Calculated properties

silver vanadium oxide (AgV3O8) [C2/m] | DFT (r2SCAN) | volume: 13.9 Å³ per atom
Ca3USc2As6 [C2/m] | DFT (r2SCAN) | volume: 23.9 Å³ per atom
I5 La4 S1 [C2/m] | r²SCAN+rVV10 | volume: 36.0 Å³ per atom
Cu2ZrSe3 [C2/m] | DFT (r2SCAN) | volume: 21.2 Å³ per atom
rubidium sodium cerium telluride (Rb4NaCe3Te8) [R-3m] | r²SCAN+rVV10 | volume: 38.6 Å³ per atom
Fe3GeC [Cmcm] | DFT (r2SCAN) | volume: 10.8 Å³ per atom
Br2 O15 S4 [P1] | r²SCAN+rVV10 | volume: 13.6 Å³ per atom
Fr2NaVF6 [C2/m] | r²SCAN+U | volume: 18.0 Å³ per atom